Calculated properties

formula, system, theory, remark, result
As at the Mo Σ3 (112) symmetric tilt GB with [1-10] tilt axis (bcc), one solute atom per 0.73 nm², r²SCAN, not checked against measurements, "E_seg^FS (substitutional site in bulk Mo → most stable site on either fracture surface, negative = bound) -2.88 eV"
interfacial Ta in the Mo(110)/two-layer graphene coincidence supercell, "one solute atom per 1.12 nm², matched at 16:22 surface cells, rotated by 6.2°, graphene strained by -0.1% and -2.6%", r²SCAN+rVV10, "not checked against measurements; an idealized interface, with no sites tried inside the graphene", free-surface segregation energy from a substitutional site in bulk Mo (negative if bound) (solute on the graphene fracture surface) 7.17 eV